Calculations on a surface Ta atom (bonded to 3 N and H, and to C and Si of the adsorbate; level with the adsorbate-free surface's top heavy atom; one of 2 alike) beside reacted SiMe3Cl (split into C2H6Si (on Ta), CH3 (on Ta) and Cl (on Ta)) on bare θ-TaN(0001), ending in Ta (coverage 1.12 per nm²) with r2SCAN ΔSCF on r2SCAN+rVV10 geometries (remark: its lab check passed, but had no case like this; the surface is metastable, as it has a lower form; other products may be lower) yield a Ta 4f7/2 binding energy shift relative to the substrate peak of -0.79 eV, an initial-state term of ΔEB(Ta 4f7/2) relative to the substrate line of -0.39 eV and a relaxation contribution to the Ta 4f7/2 chemical shift with respect to the substrate peak of -0.40 eV.